First-principles data

Formula  Symmetry  Case  Functional  Result
U2N3(0001) slab  P-3m1  film thickness 11.3 Å  r²SCAN  surface energy 1.25 J/m2
BeInAlSe4  I-4  -  evGW0@PBEsol  theoretical widest gap near the Fermi level 2.700 eV; theoretical gap between filled and empty levels 2.700 eV
Pd4Ni5  I4/mmm  neutral missing nickel atom (VNi) (next to 8 Ni and 4 Pd), supercell of 27 atoms  PBEsol  density of states within about 0.4 eV of the Fermi level 1.452 states/eV per atom; spin polarisation near the Fermi level -59.15 %; largest spin moment on one atom 0.856 μB
SnSi3Ge4C8  Fmm2  -  PBEsol  volume 11.7 Å³/atom
Si7C  Pm  -  HISS  density of states within about 0.4 eV of the Fermi level 0.020 states/eV per atom
In3AlP2Sb2  Pm  tin on the indium site (SnIn) (site 3 of 3), 1 out of 12  PBEsol  substitution energy 0.83 eV
Mo2GaC MAX phase  -  cobalt on the gallium site (CoGa), 1 out of 8  r²SCAN  lattice constant a 3.038 Å; lattice constant c 13.16 Å; mean distance from the doped site to its 12 nearest neighbours 2.887 Å; change in volume per atom -0.664 %
Cu2HgSiS3Se(010) slab  Cm  film thickness 15.5 Å  WC  ionization energy 5.50 eV